Computed values

We ran HSE06 on the (100) surface of BaCa (P4/nmm) (14.0 Å film) and found that its E_vac − E_F is 2.52 eV.